## TiRu3C2N2 in I4/mmm
PBEsol results
remark: without LO-TO splitting
highest-frequency Γ mode without LO–TO splitting: 481 cm⁻¹